compound & symmetry & method & result \\
\hline
calcium iron germanide (CaFe$_2$Ge$_2$) & C2/m & DFT (r2SCAN) & ρλ product along the least favorable axis 64.0 ×10⁻¹⁶ Ω m² \\
C1 N1 Sn2 V4 & P-3m1 & DFT (r2SCAN) & ΔE$_f$ -0.5 eV per atom \\
sodium copper tin fluoride (NaCu$_2$SnF$_8$) & Cmmm & hybrid DFT (HSE06) & theoretical energy band gap 0.3 eV \\
C$_{12}$H$_{12}$Cl$_2$GaN & P2$_1$ & r²SCAN+rVV10 & ⟨V$_{Bader}$⟩(N) 9.0 Å^3; ⟨V$_{Bader}$⟩(H) 6.6 Å^3; ⟨V$_{Bader}$⟩(Ga) 12.1 Å^3; ⟨V$_{Bader}$⟩(C) 11.0 Å^3; ⟨V$_{Bader}$⟩(Cl) 34.9 Å^3 \\
ε-AuSn$_2$ & - & DFT (r2SCAN) & real relative permittivity (n² − k²) at 633 nm -13; imaginary part of the dielectric function at 633 nm 37 \\
intermetallic WPd$_4$Cu & Pmmm & DFT (r2SCAN) & average net Bader charge per W atom 0.97 e; average net Bader charge per Pd atom -0.30 e; average net Bader charge per Cu atom 0.24 e \\
Ta2VRu5 & Pbam & DFT (r2SCAN) & real relative permittivity (n² − k²) at 633 nm 18; imaginary part of the dielectric function at 633 nm 32 \\
SrZn2Si2 & P4/nmm & DFT (r2SCAN) & reflectivity at 450 nm 55 %; reflectivity at 550 nm 48 %; reflectivity at 633 nm 43 %; reflectivity at 650 nm 42 % \\